SnGe<sub>6</sub>Si (I-4, no. 82), B<sub>Ge</sub> center (site 3 of 3), 1 in every 24 substituted
functional: HSE06
computed maximum bandgap in the neighbourhood of the Fermi energy: 0.710 eV
computed energy gap between occupied and unoccupied states: 0.000 eV

wadsleyite (dimagnesium silicate) (Imma, no. 74), Bi<sub>Si</sub> center, 1 in every 4 substituted
functional: HSE06
unit-cell parameter a: 5.783 angstrom
unit cell dimension b: 11.88 angstrom
unit-cell parameter c: 8.419 angstrom
average distance from the dopant site to its 4 nearest neighbors: 2.073 angstrom
lattice volume change on a per-atom basis: 7.464 %

SrMg<sub>5</sub> (P6/mmm, no. 191)
functional: HSE12s
near-Fermi-level density of states (DOS, window half-width ≈ 0.4 eV): 0.514 states/eV per atom

K<sub>2</sub>BaCd<sub>2</sub>Te<sub>4</sub> (C2/m, no. 12), (010) surface, thickness t = 4.6 Å
functional: HISS
computed electronic band gap: 2.84 eV

CaSc2O4 (Cmcm), Y substituting for Ca, 1 in 6
functional: HSE06
computed maximum bandgap in the neighbourhood of the Fermi energy: 4.171 eV
computed energy gap between occupied and unoccupied states: 0.000 eV

In<sub>2</sub>SnSe (I-42d, no. 122)
functional: r2SCAN
unit-cell parameter a: 6.380 angstrom
unit-cell parameter c: 13.04 angstrom
calculated density: 5.350 g/cm^3
average nearest-neighbor distance: 2.779 angstrom
shortest interatomic distance d<sub>min</sub>: 2.776 angstrom

MgCd<sub>5</sub>S<sub>4</sub>Te<sub>2</sub> (Cm, no. 8), Zn<sub>Cd</sub> center (site 3 of 5), 1 in every 15 substituted
functional: r2SCAN+D3(BJ)
substitutional energy: -0.20 eV

BaAg2Bi2 (P4/nmm), (100) surface, 7.4 Å film
functional: r2SCAN+SOC
remark: doubtful: it includes the strain energy of another functional's geometry
specific surface energy: 0.52 J/m2

CrMnAs (P4/nmm, no. 129)
functional: rev-vdW-DF2
near-Fermi-level density of states (DOS, window half-width ≈ 0.4 eV): 0.946 states/eV per atom
maximum site-projected spin moment: 2.585 μB
measured: CrMnAs (Cu2Sb type, P4/nmm): ordered moment 3.14 μB (for Mn, M(II) site, mainly Mn)

PtAg3Zn4, (110) film, about 8 Å thick, with Au for the outermost Ag
functional: GAM
work function Φ: 4.43 eV

Y2PdGa7 (P4mm), neutral H interstitial, 30-atom cell, from the pure elements
functional: r2SCAN
defect formation energy: 0.78 eV

CaBi<sub>2</sub>O<sub>6</sub> (P4<sub>2</sub>/mnm, no. 136), V<sub>O</sub> (q = 0) center (site 1 of 2), 36-atom supercell, referenced to the pure elements
functional: PBEsol
defect formation energy: 1.16 eV

HfTiCo2Cu2Al2 (P-4m2), neutral Al-on-Cu antisite, 32-atom cell
functional: HSEsol
near-Fermi-level density of states (DOS, window half-width ≈ 0.4 eV): 0.508 states/eV per atom

vacancy-ordered double perovskite Cs2SnBr6 (Fm-3m)
functional: PBEsol
computed electronic band gap: 1.26 eV

Y<sub>2</sub>Sc<sub>3</sub>In<sub>2</sub>N<sub>7</sub> (R3m, no. 160), Hf<sub>Sc</sub> center (site 3 of 3), 1 in every 9 substituted
functional: HSE06
remark: doubtful: it includes the strain energy of another functional's geometry
substitutional energy: 0.05 eV

PdPt<sub>5</sub>B<sub>4</sub> (C2, no. 5)
functional: r2SCAN+rVV10
remark: doubtful: it includes the strain energy of another functional's geometry
mixing enthalpy with respect to R-3c Pt<sub>3</sub>B<sub>2</sub> and R-3c Pd<sub>3</sub>B<sub>2</sub>: -11.94 meV atom⁻¹

Cd<sub>3</sub>Hg<sub>2</sub>Te<sub>5</sub> (Cm, no. 8), Cl<sub>Te</sub> center (next to 4 Cd), 1 in every 15 substituted
functional: r2SCAN
unit-cell parameter a: 8.051 angstrom
unit cell dimension b: 23.13 angstrom
unit-cell parameter c: 4.672 angstrom
average distance from the dopant site to its 4 nearest neighbors: 2.885 angstrom
lattice volume change on a per-atom basis: 0.393 %

Mg<sub>2</sub>TiGa (P4/mmm, no. 123), V<sub>Ti</sub> (q = 0) center, supercell of 32 atoms
functional: PBEsol
near-Fermi-level density of states (DOS, window half-width ≈ 0.4 eV): 0.593 states/eV per atom

Ga<sub>2</sub>SSe<sub>2</sub> (I4<sub>1</sub>md, no. 109), Al<sub>Ga</sub> center, 1 in every 12 substituted
functional: r2SCAN
computed maximum bandgap in the neighbourhood of the Fermi energy: 2.346 eV
computed energy gap between occupied and unoccupied states: 2.346 eV

Pd<sub>4</sub>Ni (I4/mmm, no. 139)
functional: SevenNet-0 (machine-learned potential)
atomic volume: 14.6 Å³ per atom

Ag2O3 (Fdd2), (110) surface, 8.1 Å film
functional: LDA
remark: doubtful: it includes the strain energy of another functional's geometry
specific surface energy: 1.00 J/m2

Hf<sub>2</sub>InB<sub>2</sub> (Cmmm, no. 65), (110) surface, thickness t = 6.1 Å
functional: MS0
remark: doubtful: it includes the strain energy of another functional's geometry
specific surface energy: 2.34 J/m2

NiHfP<sub>2</sub> (P4/nmm, no. 129), Al<sub>Ni</sub> center, 1 in every 8 substituted
functional: PBEsol
near-Fermi-level density of states (DOS, window half-width ≈ 0.4 eV): 0.323 states/eV per atom

ScTi3, (001) film, about 9 Å thick ({0001} on the underlying hexagonal axes)
functional: r2SCAN
work function Φ: 4.12 eV